Formula  Space group  System  Method  Remark  Average transverse strain [%]
TiW2Mo4Al  R3m  +1% uniaxial strain along [0001]  r2SCAN  -  -0.308
tetragonal LuScCu2O2Se2  #99  -4.5% axial strain in the [110] direction  r2SCAN  -  1.451
wurtzite MgTe  -  -4.5% axial strain in the [11-20] direction  HSE06  -  1.405
trigonal MnCo3Ga2  #164  +1.2% axial strain in the [1-100] direction  r2SCAN  -  -0.351
Y3IrAl3SnGe  P-6  +0.75% uniaxial strain along [11-20]  r2SCAN  -  -0.169
tetragonal Mn2FePtPd2  #99  +3% axial strain in the [110] direction  r2SCAN  not the ground state  -0.817
trigonal Ru3RhCo6  #156  +1.5% axial strain in the [1-100] direction  PBEsol  -  -0.499
hexagonal TiMo2TaS8  #187  -0.8% axial strain in the [1-100] direction  r²SCAN+D3(BJ)  -  0.173